First-principles data

MnP-type ruthenium monophosphide by r²SCAN+rVV10//rev-vdW-DF2 (remark: has imaginary modes; only collinear orders in a small cell were searched) => net magnetisation per formula unit 0.00 μ_B, largest atomic magnetic moment 0.28 μ_B